B₄InP₅ (space group #160)
functional: TM
formation energy: -0.18 eV per atom

N₂O₂Pt (space group #166), +1.5% biaxial strain in the (0001) plane
functional: DFT (LDA)
computed band gap: 1.48 eV

Sr2ThAg2S5 (space group C2/m)
functional: DFT-PBEsol
remark: without LO-TO splitting
highest Γ-point phonon frequency: 305 cm^-1

ScZrPd6 (space group P4/mmm)
functional: WC
computed band gap: 0.00 eV

Ga2SnTe (space group I-42d)
functional: r2SCAN+SOC
formation energy: -0.18 eV per atom

ZrIrCoAl (space group F-43m)
functional: PBEsol+DMFT
long-time d-shell moment in the paramagnet (maximum over sites): 0.759 μ_B
largest instantaneous d-shell magnetic moment: 1.539 μ_B
ratio of the quasiparticle effective mass to the band mass: 2.406

CdMgSe₂ (space group #26)
functional: PET-OMAD-S (machine-learned potential)
formation energy: -0.89 eV per atom

Sc2ZrAlC (space group P4/mmm)
functional: rev-vdW-DF2
DOS within ~0.2 eV of E_F: 0.398 states/eV per atom

CsI₆In₂La (space group #146), +0.8% biaxial strain in the (0001) plane
functional: DFT-r2SCAN
cell parameter a: 8.841 angstrom
c-axis length: 22.97 angstrom
ρ: 4.046 g/cc
mean NN distance: 3.302 angstrom
shortest bond length from I to its first coordination sphere: 3.171 angstrom
distance from I to its farthest first-shell neighbor: 3.813 angstrom

CaPdO3 (space group P6322)
functional: SevenNet-0 (machine-learned potential)
formation energy: -1.45 eV per atom

TaMo5 (space group P4/mmm)
functional: DFT-PBEsol
phonon resistivity ρ_ph perpendicular to c at room temperature: 5.160 uOhm cm
c-axis resistivity due to electron-phonon scattering at room temperature: 5.680 uOhm cm
electron-phonon coupling parameter: 0.305
electron mean free path λ (300 K): 15.54 nm

Zr4FeNi (space group P4/mmm)
functional: PET-OMat-S (machine-learned potential)
remark: without LO-TO splitting
highest Γ-point phonon frequency: 216 cm^-1

CaFr₂H₄ (space group #139)
functional: DFT-r2SCAN
computed band gap: 3.13 eV

BaZn2GaSn (space group Fmm2)
functional: GAM
DOS within ~0.4 eV of E_F: 0.360 states/eV per atom

Al₃RhS₆ (space group #148), +1.6% uniaxial strain along [0001]
functional: DFT-HSE06
computed band gap: 2.04 eV

Al₃Hf₂Pd (space group #166)
functional: DFT-r2SCAN
ρ(300 K): 27.8 uOhm cm